Relaxed structures from a DFT study of Cr on Si's site at the C core of the basal 30° Shockley partial in SiC (P63mc)

They can include metastable forms and reference structures, such as a clean host or a free molecule. Learned potentials proposed many of the starting structures, and made any amorphous part.

The defect in the dipole's cell (C448CrSi447, net moment 2 μB), relaxed in r2SCAN:
896
Lattice="19.1785 -20.1684 -0.681 18.2296 20.1684 0.7312 0 0 12.3107" pbc="T T T"
Si 11.865 0.267 0.047
Si 20.817 -2.199 0.133
C 15.394 -0.33 0.087
C 17.27 -17.957 0.192
Si 20.835 -17.332 0.198
C 20.897 -5.353 0.242
Si 19.105 -4.728 0.229
C 19.052 -2.833 0.158
C 24.431 -2.799 0.185
Si 15.491 -2.219 0.193
Si 26.208 -2.137 0.197
C 15.553 -15.435 0.286
C 20.888 -15.441 0.251
Si 19.114 -14.809 0.261
C 19.142 -12.913 0.291
C 24.502 -12.922 0.316
Si 15.585 -12.288 0.325
Si 20.926 -12.289 0.293
C 15.593 -10.404 0.325
C 20.933 -10.397 0.303
Si 17.369 -9.772 0.302
Si 22.714 -9.761 0.324
C 17.362 -7.879 0.285
C 22.706 -7.86 0.318
Si 15.582 -7.261 0.299
Si 20.918 -7.243 0.284
C 15.562 -5.375 0.271
Si 13.782 -4.756 0.311
Si 24.473 -4.695 0.278
C 13.741 -2.862 0.275
Si 10.246 -2.316 0.335
C 13.806 -12.904 0.364
C 10.257 -10.391 0.427
C 26.288 -10.4 0.386
Si 12.037 -9.775 0.375
C 12.033 -7.893 0.356
Si 10.253 -7.286 0.416
Si 26.285 -7.21 0.393
C 10.249 -5.414 0.42
C 26.28 -5.298 0.359
Si 28.071 -9.766 0.452
C 28.067 -7.854 0.478
Si 8.478 -4.787 0.494
Si 29.895 -4.698 0.544
C 8.483 -2.907 0.533
C 31.672 -5.35 0.597
C 29.939 -2.801 0.604
Si 8.66 0.262 0.603
C 3.215 -2.85 0.665
Si 4.994 -2.231 0.655
Si 31.753 -2.191 0.69
C 5.048 -0.352 0.811
C 31.879 -0.297 0.837
Si 3.317 0.313 0.781
Si 35.42 0.321 0.837
Si 30.142 0.344 0.91
C 3.425 2.204 0.878
C 8.852 2.123 0.995
C 30.202 2.243 1.025
Si 7.06 2.809 0.954
Si 33.74 2.845 0.962
C 7.097 4.703 1.008
Si 5.306 5.343 0.968
Si 7.113 7.864 1.043
Si 28.48 2.971 1.142
Si 10.699 5.3 1.125
Si 32.018 5.374 1.07
C 10.69 7.214 1.126
C 28.491 4.827 1.163
Si 26.71 5.42 1.24
C 26.709 7.297 1.231
Si 12.473 7.854 1.207
Si 28.488 7.904 1.172
C 12.465 9.754 1.217
Si 24.926 10.398 1.227
C 24.928 12.279 1.222
Si 12.472 12.924 1.248
C 24.998 2.252 1.315
C 12.498 4.685 1.26
C 23.182 4.752 1.322
Si 16.078 5.349 1.328
Si 21.405 5.372 1.343
C 16.053 7.246 1.284
C 21.384 7.264 1.309
Si 17.828 7.875 1.304
Si 23.154 7.896 1.284
C 17.818 9.764 1.292
C 23.149 9.775 1.265
Si 14.249 10.39 1.262
Si 19.596 10.397 1.292
C 14.253 12.291 1.282
C 19.602 12.29 1.299
Si 17.827 12.914 1.308
Si 23.158 12.906 1.269
C 17.851 14.803 1.339
C 23.172 14.788 1.299
Si 16.08 15.438 1.338
Si 21.407 15.426 1.336
Si 25.073 0.353 1.437
C 14.341 2.19 1.423
C 19.706 2.216 1.428
Si 12.526 2.787 1.355
Si 17.918 2.837 1.427
Si 23.223 2.865 1.372
C 17.866 4.726 1.359
C 16.131 17.333 1.4
Si 17.921 17.962 1.416
C 23.342 -0.297 1.526
Si 19.807 0.32 1.535
C 18.001 19.858 1.495
C 18.059 -0.322 1.574
Si 14.452 0.298 1.6
C 19.93 -17.959 1.722
Si 18.166 -17.328 1.74
C 16.393 -2.846 1.731
C 21.729 -2.822 1.695
Si 18.15 -2.21 1.686
Si 23.501 -2.181 1.689
C 12.661 -0.351 1.693
C 18.216 -15.439 1.794
Si 16.447 -14.805 1.824
Si 21.794 -14.814 1.799
C 21.82 -12.915 1.829
Si 18.252 -12.29 1.835
C 18.26 -10.401 1.84
Si 20.039 -9.767 1.839
C 14.695 -7.881 1.847
C 20.031 -7.871 1.825
Si 18.248 -7.253 1.817
C 18.225 -5.364 1.78
C 23.581 -5.333 1.82
Si 16.441 -4.739 1.792
Si 21.782 -4.717 1.775
C 27.206 -2.72 1.816
Si 12.827 -2.234 1.806
C 16.472 -12.913 1.855
Si 12.924 -12.275 1.914
Si 23.607 -12.291 1.852
C 12.928 -10.398 1.906
C 23.61 -10.394 1.87
Si 14.703 -9.772 1.867
Si 25.394 -9.758 1.915
C 25.388 -7.846 1.921
Si 12.913 -7.266 1.883
Si 23.597 -7.229 1.862
C 12.894 -5.38 1.866
Si 11.113 -4.758 1.942
Si 27.191 -4.653 1.904
C 11.066 -2.831 1.948
Si 9.364 -9.776 1.974
C 9.362 -7.9 1.961
Si 7.589 -7.278 2.021
Si 28.965 -7.223 2.034
C 7.598 -5.403 2.043
C 28.975 -5.317 2.051
Si 5.839 -4.755 2.104
Si 7.664 -2.26 2.116
Si 29.051 -2.159 2.144
Si 32.58 -4.722 2.16
C 5.878 -2.864 2.164
C 32.631 -2.825 2.227
Si 2.345 -2.209 2.215
C 7.828 -0.367 2.199
Si 34.431 -2.201 2.266
C 2.41 -0.314 2.298
Si 0.661 0.319 2.318
Si 6.031 0.293 2.289
Si 27.635 0.55 2.347
C 34.52 -0.306 2.365
Si 32.762 0.329 2.402
Si 4.346 2.821 2.433
C 29.274 -0.293 2.455
C 6.13 2.181 2.453
C 32.845 2.219 2.496
C 4.396 4.715 2.49
Si 9.785 2.732 2.624
Si 31.093 2.861 2.566
C 9.794 4.65 2.629
C 31.126 4.75 2.615
Si 8.005 5.32 2.567
C 8.01 7.229 2.589
C 27.62 2.369 2.705
Si 29.371 5.418 2.694
C 29.377 7.295 2.703
Si 9.794 7.853 2.655
C 9.788 9.758 2.681
Si 11.57 10.394 2.746
Si 25.852 2.918 2.825
C 25.828 4.791 2.798
Si 13.396 5.33 2.801
Si 24.055 5.396 2.845
C 13.376 7.232 2.761
C 24.043 7.281 2.82
Si 15.155 7.866 2.811
Si 20.494 7.883 2.846
Si 25.818 7.902 2.777
C 15.144 9.759 2.807
C 20.486 9.769 2.829
C 25.816 9.776 2.758
Si 16.925 10.394 2.829
Si 22.262 10.401 2.809
C 11.569 12.301 2.772
C 16.931 12.29 2.842
C 22.267 12.288 2.81
Si 15.152 12.915 2.83
Si 20.494 12.913 2.838
C 11.609 2.137 2.898
C 22.356 2.23 2.93
C 15.192 4.713 2.868
C 20.527 4.735 2.893
Si 18.746 5.36 2.89
C 18.721 7.254 2.85
C 15.177 14.807 2.862
C 20.515 14.799 2.869
Si 18.747 15.434 2.887
C 18.793 17.328 2.945
C 26.054 -0.247 2.99
Si 22.446 0.335 3.046
C 17.038 2.206 2.975
Si 15.24 2.824 2.95
Si 20.577 2.847 2.952
C 15.404 -0.334 3.131
C 20.699 -0.311 3.093
Si 17.15 0.31 3.088
C 19.05 -2.834 3.239
Si 20.814 -2.199 3.213
C 17.269 -17.957 3.27
Si 20.836 -17.333 3.273
C 20.889 -15.442 3.328
Si 19.114 -14.809 3.338
C 15.563 -5.376 3.346
C 20.896 -5.353 3.321
Si 19.104 -4.729 3.308
C 13.742 -2.867 3.331
C 24.448 -2.787 3.262
Si 15.491 -2.222 3.258
Si 26.236 -2.117 3.281
Si 11.793 0.255 3.295
C 15.553 -15.434 3.363
C 13.807 -12.904 3.442
C 19.142 -12.913 3.369
C 24.501 -12.921 3.393
Si 15.586 -12.288 3.401
Si 20.926 -12.289 3.37
C 15.593 -10.404 3.4
C 20.932 -10.398 3.381
Si 17.37 -9.772 3.379
Si 22.714 -9.762 3.402
C 12.034 -7.893 3.433
C 17.362 -7.879 3.361
C 22.705 -7.861 3.396
Si 15.583 -7.261 3.376
Si 20.918 -7.244 3.363
C 26.282 -5.298 3.435
Si 13.783 -4.758 3.383
Si 24.479 -4.689 3.356
C 10.257 -10.39 3.505
C 26.288 -10.4 3.464
Si 12.037 -9.775 3.451
Si 28.071 -9.766 3.529
Si 10.253 -7.288 3.485
Si 26.285 -7.21 3.469
C 10.248 -5.417 3.49
C 28.067 -7.854 3.555
Si 8.476 -4.792 3.583
Si 29.893 -4.699 3.626
C 8.475 -2.918 3.644
Si 10.229 -2.317 3.596
C 31.672 -5.35 3.675
C 3.22 -2.845 3.735
C 29.935 -2.803 3.694
Si 4.999 -2.222 3.717
Si 31.747 -2.187 3.774
C 5.082 -0.326 3.798
Si 3.328 0.311 3.835
Si 8.597 0.264 3.843
C 31.859 -0.293 3.933
Si 35.42 0.321 3.916
Si 30.102 0.352 4.005
C 3.429 2.202 3.95
Si 7.039 2.807 4.029
Si 33.74 2.846 4.039
Si 5.301 5.345 4.045
C 8.815 2.14 4.088
C 30.205 2.24 4.11
C 7.085 4.699 4.08
Si 32.019 5.374 4.147
Si 7.112 7.864 4.121
C 10.22 -0.507 4.159
Si 28.474 2.927 4.229
C 28.487 4.803 4.245
Si 10.702 5.3 4.199
C 10.692 7.214 4.202
C 12.504 4.689 4.331
Si 26.713 5.415 4.319
C 26.71 7.294 4.309
Si 12.474 7.854 4.284
Si 28.487 7.906 4.25
C 12.465 9.754 4.294
C 23.15 9.775 4.342
Si 14.249 10.39 4.339
Si 24.927 10.398 4.304
C 24.929 12.28 4.298
Si 12.472 12.923 4.326
Si 23.158 12.906 4.344
C 24.998 2.261 4.39
Si 12.539 2.797 4.426
Si 23.224 2.865 4.447
C 17.865 4.724 4.437
C 23.182 4.753 4.399
Si 16.077 5.348 4.406
Si 21.405 5.372 4.42
C 16.052 7.245 4.362
C 21.384 7.264 4.387
Si 17.828 7.875 4.382
Si 23.154 7.895 4.361
C 17.818 9.764 4.37
Si 19.596 10.397 4.37
C 14.253 12.291 4.359
C 19.602 12.29 4.377
Si 17.827 12.914 4.386
C 17.851 14.803 4.417
C 23.173 14.789 4.372
Si 16.08 15.437 4.416
Si 21.409 15.43 4.41
Si 25.112 0.37 4.497
C 14.359 2.192 4.495
C 19.704 2.215 4.507
Si 17.916 2.835 4.506
C 16.131 17.333 4.477
Si 17.92 17.963 4.494
C 23.362 -0.288 4.587
Si 19.797 0.32 4.614
C 17.999 19.858 4.576
C 18.041 -0.32 4.655
Si 14.538 0.298 4.662
C 19.934 -17.961 4.799
Si 18.168 -17.33 4.817
C 16.382 -2.842 4.81
C 21.733 -2.819 4.77
Si 18.143 -2.209 4.764
Si 23.505 -2.173 4.762
C 12.849 -0.366 4.75
C 18.217 -15.44 4.872
Si 16.447 -14.806 4.902
Si 21.79 -14.811 4.877
C 16.471 -12.912 4.933
C 21.818 -12.913 4.907
Si 18.252 -12.29 4.913
Si 23.607 -12.293 4.931
C 18.26 -10.401 4.918
C 23.61 -10.395 4.948
Si 14.708 -9.777 4.944
Si 20.039 -9.768 4.917
C 14.706 -7.894 4.924
C 20.029 -7.871 4.903
Si 18.246 -7.252 4.894
Si 23.598 -7.229 4.938
C 12.928 -5.419 4.944
C 18.222 -5.364 4.858
C 23.582 -5.334 4.894
Si 16.436 -4.738 4.871
Si 21.784 -4.716 4.852
C 27.197 -2.731 4.897
Si 12.874 -2.261 4.88
Si 12.925 -12.275 4.991
C 12.929 -10.397 4.984
Si 25.394 -9.757 4.993
C 9.365 -7.892 5.039
C 25.388 -7.845 4.998
Si 12.931 -7.287 4.96
Si 11.155 -4.838 5.016
Si 27.188 -4.657 4.982
C 11.168 -3.009 5.018
Si 9.366 -9.772 5.052
Si 7.588 -7.28 5.1
Si 28.965 -7.224 5.112
C 7.59 -5.407 5.123
C 28.973 -5.321 5.13
Si 5.828 -4.759 5.18
Si 32.582 -4.723 5.236
C 5.843 -2.873 5.239
Si 7.602 -2.253 5.196
Si 29.022 -2.147 5.223
C 32.636 -2.828 5.303
Si 2.353 -2.21 5.292
Si 34.432 -2.201 5.342
C 7.616 -0.358 5.293
C 2.436 -0.314 5.369
C 34.525 -0.306 5.441
Si 0.673 0.316 5.393
Si 5.931 0.305 5.366
C 29.161 -0.262 5.516
Si 32.773 0.331 5.471
C 6.103 2.19 5.529
Si 4.335 2.832 5.513
C 32.849 2.221 5.574
Si 31.097 2.863 5.641
C 4.389 4.721 5.568
Si 8.004 5.313 5.64
Si 9.802 2.742 5.689
C 9.798 4.655 5.704
C 31.127 4.752 5.691
C 8.009 7.225 5.665
Si 9.794 7.851 5.732
C 27.591 2.372 5.778
Si 29.372 5.42 5.763
C 13.375 7.229 5.84
C 29.378 7.296 5.777
C 9.787 9.757 5.758
C 25.816 9.778 5.835
Si 11.57 10.393 5.824
C 10.247 -0.516 5.897
Si 25.837 2.928 5.9
C 15.19 4.713 5.949
C 25.822 4.797 5.877
Si 13.395 5.327 5.881
Si 24.051 5.4 5.922
C 18.721 7.254 5.928
C 24.042 7.283 5.898
Si 15.154 7.865 5.889
Si 20.494 7.883 5.923
Si 25.818 7.903 5.853
C 15.143 9.758 5.884
C 20.486 9.769 5.907
Si 16.925 10.393 5.906
Si 22.262 10.401 5.886
C 11.569 12.301 5.85
C 16.931 12.29 5.919
C 22.268 12.289 5.887
Si 15.152 12.914 5.908
Si 20.495 12.914 5.915
C 15.178 14.806 5.939
C 20.517 14.801 5.946
C 25.947 -0.285 6.046
C 11.64 2.155 5.956
C 22.36 2.23 6.007
Si 15.237 2.823 6.031
Si 20.579 2.847 6.03
C 20.529 4.735 5.971
Si 18.746 5.36 5.967
Si 18.749 15.435 5.964
C 18.797 17.33 6.022
Si 22.457 0.335 6.114
Si 27.589 0.554 6.142
C 17.036 2.206 6.058
C 15.396 -0.33 6.243
C 20.707 -0.311 6.166
Si 11.87 0.265 6.201
Si 17.146 0.311 6.187
C 17.27 -17.957 6.348
C 19.051 -2.833 6.314
C 24.431 -2.799 6.34
Si 15.491 -2.219 6.348
Si 20.817 -2.199 6.289
Si 20.836 -17.334 6.352
C 15.553 -15.434 6.441
C 20.889 -15.443 6.406
Si 19.114 -14.809 6.416
C 19.142 -12.914 6.447
Si 20.926 -12.29 6.448
C 17.362 -7.879 6.44
Si 20.918 -7.243 6.44
C 15.562 -5.376 6.427
C 20.897 -5.353 6.398
Si 19.105 -4.728 6.385
Si 24.473 -4.695 6.434
C 13.742 -2.863 6.43
Si 26.208 -2.137 6.352
C 13.806 -12.904 6.52
C 24.503 -12.925 6.471
Si 15.585 -12.288 6.481
C 15.593 -10.404 6.481
C 20.933 -10.398 6.459
C 26.288 -10.401 6.541
Si 12.037 -9.775 6.531
Si 17.37 -9.772 6.458
Si 22.714 -9.761 6.48
C 12.034 -7.893 6.511
C 22.706 -7.86 6.473
Si 15.583 -7.261 6.454
Si 26.285 -7.21 6.548
C 26.28 -5.298 6.514
Si 13.782 -4.756 6.466
Si 10.25 -2.319 6.49
C 10.257 -10.392 6.582
Si 28.071 -9.766 6.607
C 28.066 -7.854 6.633
Si 10.253 -7.287 6.572
C 10.25 -5.415 6.575
Si 8.48 -4.787 6.648
Si 29.895 -4.698 6.699
C 8.488 -2.909 6.686
Si 8.67 0.248 6.741
C 31.672 -5.35 6.752
C 3.218 -2.847 6.819
C 29.939 -2.801 6.759
Si 4.998 -2.225 6.799
Si 31.753 -2.191 6.845
C 5.073 -0.33 6.889
Si 3.325 0.31 6.931
C 31.879 -0.297 6.992
Si 35.419 0.321 6.992
C 3.427 2.201 7.032
Si 30.142 0.345 7.066
C 8.85 2.115 7.146
Si 7.052 2.789 7.097
Si 33.74 2.845 7.117
Si 5.304 5.339 7.122
C 30.202 2.243 7.181
C 7.092 4.687 7.154
Si 32.018 5.374 7.225
Si 7.112 7.863 7.197
Si 28.48 2.971 7.297
C 28.491 4.827 7.319
Si 10.7 5.299 7.279
C 10.691 7.213 7.28
Si 28.488 7.904 7.327
C 12.499 4.684 7.415
Si 26.71 5.42 7.396
C 16.053 7.246 7.439
C 26.709 7.297 7.387
Si 12.473 7.854 7.362
Si 23.154 7.895 7.439
C 12.465 9.754 7.372
C 17.818 9.764 7.447
C 23.149 9.775 7.42
Si 14.249 10.39 7.417
Si 19.596 10.397 7.447
Si 24.927 10.397 7.382
C 14.253 12.291 7.437
C 24.928 12.278 7.377
Si 12.472 12.923 7.404
Si 23.158 12.905 7.423
C 24.998 2.252 7.471
Si 12.526 2.787 7.509
Si 23.223 2.864 7.527
C 17.866 4.726 7.514
C 23.182 4.752 7.477
Si 16.078 5.349 7.484
Si 21.404 5.372 7.498
C 21.384 7.264 7.465
Si 17.828 7.875 7.46
C 19.602 12.29 7.453
Si 17.827 12.914 7.463
C 17.851 14.803 7.493
C 23.172 14.786 7.452
Si 16.08 15.438 7.493
Si 21.409 15.428 7.49
Si 25.073 0.353 7.592
C 14.342 2.19 7.578
C 19.706 2.216 7.584
Si 17.918 2.837 7.582
C 16.13 17.333 7.555
Si 17.92 17.963 7.571
C 17.999 19.858 7.649
C 18.059 -0.321 7.73
C 23.342 -0.297 7.682
Si 19.807 0.321 7.69
Si 18.15 -2.21 7.841
Si 23.5 -2.181 7.844
C 12.664 -0.351 7.849
Si 14.453 0.298 7.755
C 19.932 -17.96 7.877
Si 18.168 -17.329 7.895
C 18.216 -15.44 7.95
C 18.225 -5.364 7.936
Si 16.441 -4.739 7.948
Si 21.782 -4.717 7.931
C 16.393 -2.846 7.887
C 21.729 -2.822 7.85
Si 16.447 -14.806 7.98
Si 21.794 -14.816 7.954
C 16.472 -12.913 8.01
C 21.82 -12.916 7.985
Si 18.253 -12.29 7.99
Si 23.607 -12.292 8.007
C 18.26 -10.402 7.995
C 23.61 -10.395 8.025
Si 14.703 -9.772 8.022
Si 20.039 -9.767 7.994
C 14.695 -7.881 8.002
C 20.031 -7.871 7.98
Si 12.914 -7.266 8.038
Si 18.248 -7.253 7.972
Si 23.597 -7.229 8.017
C 12.894 -5.38 8.022
C 23.581 -5.333 7.975
C 27.206 -2.72 7.971
Si 12.828 -2.234 7.962
Si 12.924 -12.275 8.069
C 12.928 -10.398 8.062
Si 9.365 -9.776 8.13
Si 25.394 -9.758 8.07
C 9.363 -7.9 8.116
C 25.388 -7.846 8.076
Si 11.114 -4.759 8.097
Si 27.191 -4.653 8.059
C 11.067 -2.832 8.104
Si 7.59 -7.28 8.176
Si 28.965 -7.223 8.19
C 7.599 -5.405 8.197
C 28.975 -5.317 8.207
Si 5.839 -4.759 8.254
Si 32.581 -4.722 8.315
C 5.878 -2.87 8.307
Si 7.664 -2.263 8.266
Si 29.051 -2.159 8.299
C 7.829 -0.37 8.339
C 32.631 -2.825 8.383
Si 2.344 -2.212 8.368
Si 34.431 -2.201 8.421
C 2.411 -0.316 8.444
Si 6.029 0.282 8.415
C 34.52 -0.306 8.521
Si 0.663 0.318 8.47
Si 27.635 0.55 8.503
C 29.274 -0.293 8.61
Si 32.762 0.329 8.557
C 6.13 2.172 8.604
Si 4.348 2.817 8.588
C 4.397 4.712 8.645
C 32.846 2.219 8.651
Si 31.093 2.861 8.722
Si 8.004 5.315 8.715
C 8.009 7.226 8.741
Si 9.785 2.731 8.774
C 9.794 4.649 8.782
C 31.126 4.75 8.77
Si 29.371 5.418 8.85
Si 9.794 7.852 8.809
C 9.788 9.757 8.836
C 27.62 2.369 8.861
C 13.376 7.231 8.916
C 29.377 7.295 8.859
Si 25.818 7.902 8.932
C 25.816 9.776 8.913
Si 11.57 10.394 8.901
C 11.569 12.301 8.928
Si 25.852 2.918 8.98
C 15.192 4.713 9.023
C 20.527 4.736 9.049
C 25.828 4.791 8.953
Si 13.396 5.33 8.956
Si 18.746 5.36 9.046
Si 24.055 5.396 9
C 18.721 7.254 9.006
C 24.043 7.281 8.976
Si 15.155 7.866 8.966
Si 20.494 7.883 9.001
C 15.144 9.759 8.962
C 20.486 9.769 8.984
Si 16.925 10.393 8.984
Si 22.262 10.4 8.964
C 16.931 12.29 8.997
C 22.267 12.288 8.965
Si 15.152 12.915 8.986
Si 20.494 12.912 8.993
C 15.177 14.807 9.017
C 20.514 14.797 9.022
Si 18.747 15.434 9.041
C 26.054 -0.247 9.145
C 11.61 2.137 9.052
C 17.038 2.206 9.131
C 22.356 2.23 9.086
Si 15.24 2.824 9.106
Si 20.577 2.847 9.108
C 18.792 17.327 9.099
C 20.699 -0.311 9.248
Si 17.15 0.31 9.244
Si 22.446 0.335 9.202
C 15.403 -0.334 9.287
C 17.271 -17.957 9.425
Si 20.84 -17.336 9.429
C 19.05 -2.834 9.395
C 24.448 -2.787 9.417
Si 15.491 -2.222 9.413
Si 20.814 -2.199 9.369
Si 26.236 -2.117 9.436
Si 11.793 0.256 9.448
C 15.554 -15.434 9.518
C 20.89 -15.444 9.483
Si 19.115 -14.81 9.493
C 19.142 -12.914 9.524
C 24.5 -12.921 9.548
Si 20.926 -12.289 9.525
C 20.932 -10.398 9.536
Si 17.37 -9.772 9.535
C 17.362 -7.879 9.516
Si 15.583 -7.261 9.531
Si 20.918 -7.244 9.518
C 15.563 -5.376 9.501
C 20.896 -5.353 9.477
Si 13.783 -4.758 9.539
Si 19.104 -4.729 9.464
Si 24.479 -4.689 9.511
C 13.742 -2.867 9.487
C 13.807 -12.904 9.597
Si 15.586 -12.288 9.557
C 15.593 -10.404 9.555
C 26.288 -10.401 9.618
Si 12.037 -9.775 9.607
Si 22.714 -9.762 9.557
C 12.033 -7.893 9.588
C 22.705 -7.861 9.551
Si 10.253 -7.288 9.64
Si 26.285 -7.21 9.624
C 10.248 -5.417 9.646
C 26.282 -5.298 9.59
C 10.257 -10.39 9.66
Si 28.071 -9.766 9.684
C 28.067 -7.854 9.71
Si 8.475 -4.794 9.736
C 31.672 -5.35 9.83
Si 29.893 -4.699 9.781
C 8.472 -2.92 9.797
C 29.935 -2.803 9.849
Si 10.227 -2.316 9.75
C 3.212 -2.856 9.889
Si 4.992 -2.242 9.854
Si 31.748 -2.187 9.93
C 5.057 -0.371 9.868
Si 3.329 0.305 9.985
Si 8.594 0.272 9.978
C 31.86 -0.293 10.088
Si 35.422 0.32 10.071
C 3.435 2.197 10.108
Si 30.102 0.352 10.161
C 8.818 2.143 10.24
Si 7.044 2.809 10.181
Si 33.74 2.846 10.194
C 7.087 4.705 10.23
Si 5.302 5.345 10.2
C 10.216 -0.505 10.31
C 30.205 2.24 10.265
Si 32.019 5.374 10.302
Si 7.112 7.863 10.275
Si 28.475 2.928 10.384
C 28.487 4.803 10.4
Si 10.701 5.3 10.353
C 10.691 7.214 10.357
Si 12.474 7.853 10.439
Si 28.487 7.906 10.406
C 12.465 9.754 10.45
C 24.998 2.261 10.545
C 12.504 4.689 10.486
Si 26.713 5.415 10.474
C 16.052 7.245 10.517
C 21.384 7.264 10.542
C 26.71 7.294 10.464
Si 17.828 7.875 10.538
Si 23.154 7.896 10.516
C 17.817 9.764 10.525
C 23.15 9.775 10.498
Si 14.249 10.39 10.495
Si 19.596 10.397 10.525
Si 24.927 10.398 10.459
C 14.253 12.291 10.515
C 19.603 12.29 10.532
C 24.929 12.28 10.454
Si 12.472 12.923 10.481
Si 17.827 12.914 10.541
Si 23.158 12.905 10.499
C 23.172 14.788 10.525
Si 12.539 2.797 10.581
Si 23.224 2.865 10.602
C 17.864 4.724 10.592
C 23.182 4.753 10.554
Si 16.076 5.348 10.562
Si 21.405 5.372 10.575
C 17.851 14.803 10.572
Si 16.08 15.437 10.571
Si 21.406 15.424 10.565
C 16.132 17.333 10.632
Si 17.921 17.962 10.649
C 23.363 -0.288 10.742
Si 25.112 0.37 10.653
C 14.358 2.191 10.65
C 19.704 2.215 10.662
Si 17.916 2.835 10.661
C 18.002 19.857 10.73
C 18.041 -0.32 10.811
Si 14.535 0.298 10.818
Si 19.797 0.32 10.77
C 21.734 -2.819 10.925
Si 18.143 -2.209 10.92
Si 23.505 -2.173 10.917
C 12.844 -0.366 10.906
C 19.936 -17.962 10.955
Si 18.169 -17.331 10.973
C 18.217 -15.44 11.027
Si 21.79 -14.809 11.033
Si 18.246 -7.252 11.05
C 18.222 -5.364 11.014
C 23.583 -5.334 11.049
Si 16.436 -4.737 11.026
Si 21.784 -4.716 11.007
C 16.383 -2.842 10.966
Si 12.872 -2.261 11.036
Si 16.447 -14.806 11.058
C 16.471 -12.912 11.088
C 21.817 -12.912 11.063
Si 12.925 -12.275 11.146
Si 18.252 -12.29 11.068
Si 23.606 -12.291 11.086
C 12.929 -10.397 11.139
C 18.26 -10.402 11.073
C 23.61 -10.394 11.103
Si 14.708 -9.777 11.1
Si 20.039 -9.768 11.072
Si 25.394 -9.758 11.148
C 14.705 -7.893 11.08
C 20.029 -7.871 11.058
Si 12.93 -7.286 11.116
Si 23.598 -7.229 11.093
C 12.927 -5.418 11.099
Si 27.188 -4.657 11.137
C 27.197 -2.73 11.053
Si 9.366 -9.772 11.208
C 9.365 -7.891 11.195
C 25.388 -7.845 11.153
Si 11.153 -4.837 11.172
C 11.165 -3.007 11.174
Si 7.588 -7.28 11.255
Si 28.965 -7.224 11.267
C 7.589 -5.407 11.278
C 28.973 -5.321 11.285
Si 5.825 -4.762 11.336
Si 7.596 -2.262 11.349
Si 32.582 -4.723 11.392
C 5.835 -2.872 11.392
Si 2.354 -2.214 11.447
Si 29.022 -2.147 11.378
C 7.636 -0.371 11.441
C 32.636 -2.828 11.458
Si 34.433 -2.201 11.498
C 2.438 -0.318 11.524
Si 0.675 0.315 11.548
Cr 5.892 0.305 11.514
C 34.527 -0.307 11.596
Si 32.774 0.331 11.626
C 29.161 -0.262 11.671
C 32.849 2.221 11.729
C 6.124 2.255 11.704
Si 4.338 2.833 11.672
C 4.388 4.726 11.724
Si 9.803 2.744 11.844
Si 31.097 2.863 11.796
C 31.127 4.751 11.847
Si 8.004 5.316 11.795
C 8.009 7.227 11.82
C 27.591 2.373 11.934
C 9.798 4.656 11.859
Si 29.372 5.42 11.919
C 29.378 7.296 11.933
Si 9.794 7.852 11.887
C 9.788 9.757 11.913
C 25.822 4.798 12.033
Si 13.394 5.327 12.037
C 13.374 7.229 11.995
Si 15.154 7.865 12.044
Si 25.818 7.903 12.009
C 15.143 9.758 12.04
C 25.816 9.778 11.99
Si 11.57 10.394 11.979
Si 22.262 10.401 12.042
C 11.569 12.301 12.005
C 22.268 12.29 12.043
C 10.238 -0.512 12.051
C 11.639 2.156 12.112
Si 25.837 2.928 12.055
C 15.19 4.713 12.104
C 20.529 4.735 12.126
Si 18.747 5.36 12.123
Si 24.051 5.4 12.078
C 18.722 7.254 12.083
C 24.042 7.284 12.053
Si 20.494 7.883 12.079
C 20.486 9.769 12.062
Si 16.925 10.393 12.062
C 16.931 12.29 12.075
Si 15.152 12.914 12.063
Si 20.495 12.912 12.071
C 15.178 14.806 12.095
C 20.516 14.798 12.102
Si 18.749 15.434 12.12
C 25.947 -0.284 12.202
C 17.035 2.206 12.213
C 22.36 2.23 12.162
Si 15.236 2.823 12.186
Si 20.579 2.847 12.185
C 18.797 17.329 12.178
C 20.707 -0.311 12.321
Si 17.145 0.311 12.342
Si 22.457 0.335 12.269
Si 27.59 0.554 12.297
